According to PBEsol ΔSCF on r2SCAN+rVV10 geometries, a surface Ru atom (bonded to 6 Al and 4 Ru, and to F of the adsorbate; level with the adsorbate-free surface's top heavy atom; one of 2 alike) beside reacted SF6 (split into F3S (on Ru), 2 × F (on Al and Ru) and F (on Al)) on clean RuAl(110) surface (adsorbed at an areal density of 1.00/nm²) (remark: its lab check passed, but had no case like this; other products may be lower) has a core-level Ru 3d5/2 binding-energy shift (relative to the substrate's own line) of -0.08 eV.